Calculated properties

| crystal | space group | system | theory | result |
|---|---|---|---|---|
| BaSb2O4 | C2/m | - | r2SCAN+rVV10 | ratio of bulk to shear moduli (K/G) 2.67; compressional wave velocity 2.68 km/s; shear sound velocity 1.34 km/s; vm 1.50 km/s; T_Debye 163 K; amorphous limit of the lattice thermal conductivity 0.40 W m-1 K-1 |
| orthorhombic FeNdO3 | Pnma | - | r2SCAN+U | total moment (4f moments not included) 0.00 μB per formula unit |
| trigonal IrMgBaO6 | P312 | - | r2SCAN meta-GGA | ratio of bulk to shear moduli (K/G) 2.57; compressional wave velocity 4.45 km/s; shear sound velocity 2.25 km/s; vm 2.53 km/s; T_Debye 305 K; amorphous limit of the lattice thermal conductivity 0.82 W m-1 K-1 |
| RbMgAuS2 | Cmme | - | r2SCAN+rVV10 | occupation n_4p per Rb atom 6.0; VBM-referenced center of mass of the occupied Rb 4p partial DOS -10.89 eV; occupation n_5d per Au atom 9.6; VBM-referenced center of mass of the occupied Au 5d partial DOS -3.30 eV; occupation n_3p per S atom 5.2; VBM-referenced center of mass of the occupied S 3p partial DOS -2.39 eV |
| Ca4IrGa | C2/c | 193Ir Mössbauer spectrum | r2SCAN meta-GGA | δIS (Ir, rel. to Ir metal) 1.73 mm/s |
| monoclinic Fe4O3F5 | Cm | - | r2SCAN+U | formation energy -2.18 eV atom⁻¹ |
| tetragonal TiZnCu2S4 | I-42m | - | r2SCAN meta-GGA | ab-plane hole mass 1.8 m0; hole effective mass along [001] 8.6 m0 |
| monoclinic C16H14CuO6 | P21/c | - | r2SCAN+rVV10 | energy above hull (E_hull) 205 meV atom⁻¹; E_coh per atom 5.12 eV atom⁻¹; crystal density 1.81 g/cm^3 |
| tetragonal AlMg2Si2 | P4/mbm | - | r2SCAN meta-GGA | occupation n_3p per Al atom 2.6; normalized first moment of the occupied Al 3p projected density of states about EF -4.29 eV; occupation n_3p per Si atom 3.5; normalized first moment of the occupied Si 3p projected density of states about EF -3.76 eV |
| tetragonal Cd2La2SbPO2 | P4mm | - | r2SCAN meta-GGA | atomic volume 21.5 Å^3/atom |
| orthorhombic NpSiH | Cmcm | - | r2SCAN meta-GGA | reflectance dip wavelength 480 nm; reflectance at the dip minimum 41 % |
| orthorhombic RuTa3B7 | Cmcm | - | r2SCAN meta-GGA | Ta 5d partial density of states at the Fermi level per eV per Ta atom 0.38; Ru 4d partial density of states at the Fermi level per eV per Ru atom 0.40; B 2p partial density of states at the Fermi level per eV per B atom 0.086 |
| cubic GaPdNiHf | F-43m | - | r2SCAN meta-GGA | N(EF) including spin-orbit coupling 0.59 per eV per atom |
| Li2PbPuBr8 | P-1 | - | r2SCAN+U | mean Bader effective charge QB of Li 0.90 e; mean Bader effective charge QB of Pb 1.23 e; mean Bader effective charge QB of Pu 2.10 e; mean Bader effective charge QB of Br -0.64 e |
| Sc2CrAlC | P4/mmm | - | r2SCAN meta-GGA | Sc 3d partial density of states at the Fermi level per eV per Sc atom 0.25; Cr 3d partial density of states at the Fermi level per eV per Cr atom 0.51; Al 3p partial density of states at the Fermi level per eV per Al atom 0.13; C 2p partial density of states at the Fermi level per eV per C atom 0.14 |
| La6CoIrIn2 | I4/mmm | - | r2SCAN meta-GGA | unsigned quadrupole coupling constant (QCC) of In 18.6 MHz; highest pure quadrupole resonance frequency of indium 3.10 MHz |